First-principles data

- Ba4 La1 O5 (I4, no. 79): r²SCAN+rVV10, for the best-conducting or the mean polarisation energy of the first plasmon for the polarisation of highest conductivity or averaged over polarisations 1.57 eV
- CsSb2F7 (C2/c): r²SCAN shear modulus μ 10 GPa, tensile modulus 25 GPa
- Ga2 Rh1 Ru1 (Fm-3m, no. 225): r²SCAN volume per atom 13.4 Å3/atom
- LiLaNdSbO6 (P-1): Meep, on r²SCAN with the gap of HSE06 wire-grid polarizer extinction ratio at 193 nm 4.9 dB, WGP transmittance at 193 nm 63 %
- Ag1 Ca3 Sn3 (C2/m, no. 12), (10-1) face: r²SCAN surface energy σ 0.67 J m⁻²
- Ag1 As1 Ba1 (P6_3/mmc, no. 194): r²SCAN total magnetic moment per atom 0.00 Bohr magnetons per atom
- Ag1 Cd1 F3 (R3c, no. 161): r²SCAN+rVV10 D_calc 6.34 g/cm³, ΔE vs. competing phases 60 meV per atom, cohesive energy (E_coh) 3.36 eV per atom
- copper aluminum ditelluride (CuAlTe2) (I-42d, no. 122): B3LYP enthalpy of formation -0.62 eV per atom
- C8N2F4 (P212121): r²SCAN+rVV10 enthalpy of formation -0.33 eV per atom
- monoclinic LiErO2: r²SCAN enthalpy of formation -3.23 eV per atom
- Ca2TiSnSi2O10 (P-1): HSE theoretical band gap Eg 5.05 eV
- Sc2TiN3 (C2/m): r²SCAN shear modulus μ 185 GPa, tensile modulus 442 GPa